First-principles data

Formula  Symmetry  Method  ν of the strongest IR band at the HSE06 level [cm^-1]  IR intensity of the strongest mode (HSE06) [km/mol per formula unit]  ΣI_IR/V (all modes, HSE06) [km/mol per Å³]  HSE06 intensity of the strongest IR band as a share of the total IR intensity [%]  HSE06 maximum zone-center phonon frequency without the non-analytical term correction [cm^-1]
InSiS3  P-31m  HSE06+D3  537  971  18.34  51  612